DFT results

a-InGaZnO4 obtained at a quenching rate of 270 K ps⁻¹, In atom (bonded to 5 O at 2.08 to 2.20 Å), undefected host, quenched structure no. 8 by r2SCAN (remark: such values missed their lab check, which had only other elements; a learned potential made the glass) -> quadrupole coupling C_Q of ¹¹⁵In 261 MHz, field-gradient asymmetry η 0.59
alpha-quartz SiO2, H–P defect pair (H_i–P_Si), charge -1, spin 1/2, about C1 symmetry, nucleus: O with 1 Si at 1.59 Å and 1 P at 1.77 Å, 1.77 Å from the atom with the most spin by DD-PBE0 on HSE06 geometries (remark: this charge is never the stable one) -> isotropic ¹⁷O hyperfine coupling a -92.8 MHz, axial ¹⁷O hyperfine coupling b (A∥ = a + 2b) -14.8 MHz, quadrupole coupling eQVzz/h of ¹⁷O -6.89 MHz, net spin on the atom (in its Voronoi cell) 0.100 electrons